Calculated properties

compound, symmetry, system, theory, calculated energy gap [eV], experiment
PdNiTe, Pnma, "(010) surface, 7.5 Å thin film", r²SCAN, 0.0, -
CePd2In, P6_3/mmc, "(10-10) surface, 4.0 Å thin film", GGA-PBEsol, 0.0, "bulk CePd2In (P63/mmc): band gap 0 eV (a metal, no gap)"
ZrTiSn, P-62m, -, MS1, 0.0, -
La2CuAl6Si4, R-3m, "(10-11) surface, 3.6 Å thin film", HSEsol, 0.0, -